{"formula": "O vacancy with added F near the amorphous ZrO2/amorphous Al2O3 interface", "case": "0.1 Å into the amorphous Al2O3 from interface 1", "xc": "HISS", "remark": "one site in one model; includes a wider rearrangement of the stack; a lower structure may be missing; not checked against measurements", "reaction energy of passivation with F2 as the atomic reservoir, EF at midgap of amorphous ZrO2 (negative if exothermic) [eV]": -4.26, "reaction energy of passivation by HF with release of 1/2 H2, Fermi level at midgap of amorphous ZrO2 (negative = exothermic) [eV]": -1.22}
{"formula": "an N vacancy with added F near the interface of pseudomorphic Al0.25Ga0.75N on GaN(0001)", "case": "1.0 Å into the Al0.25Ga0.75N from interface 1, the Ga face, (0001), of GaN against Al0.25Ga0.75N", "xc": "HISS", "remark": "one site in one model; not checked against measurements", "passivation reaction energy Er (products minus reactants) using F2 molecules as the reference, with the Fermi level halfway between the GaN band edges [eV]": -4.68, "passivation energy E_pass (HF in, 1/2 H2 out, negative = exothermic) at midgap Fermi level of GaN [eV]": -1.64}